Compound & Space group & Functional & Remark & Mean altermagnetic spin-splitting energy calculated with the HSE06 hybrid functional [eV] \\
\hline
MnCeCl$_3$F$_3$ & No. 9 & a test of r2SCAN+U's magnetic order (no splitting calculated) & not an altermagnet & 0.000 \\